{"formula": "triclinic AgInTeSe", "sg": "P1", "xc": "optB88-vdW", "remark": "doubtful: it includes the strain energy of another functional's geometry", "energy of mixing from AgInSe2 and AgInTe2 in the R-3m structure [meV/atom]": 8.621}